Computed values

When a surface N atom (bonded to 5 Ti, and to W of the adsorbate; level with the adsorbate-free surface's top heavy atom) beside intact adsorbed WCl5 on bare TiN(100) (coverage 0.86 per nm²) is calculated with r2SCAN+rVV10, the shortest bond length N-Ti is 2.03 Å, the longest bond length N-Ti is 2.16 Å and the bond length N-W (to the adsorbate) is 2.15 Å.